a free-standing (100) film of 4 cation layers cut from monoclinic (P21/c) HfO2, bare | r²SCAN+rVV10 (remark: this method missed its lab check) | change from the bulk in the spacing between cation layers 1 and 2 (counted from the surface, mean of both faces): -2.4 % | change from the bulk in the spacing between cation layers 2 and 3 (counted from the surface, mean of both faces): 0.3 %